Computed values

Crystal & Space group & Functional & Remark & Energy of formation [eV/atom] \\
\hline
hexagonal VCo$_{7}$ & P-6m2 & r2SCAN & doubtful & 0.00 \\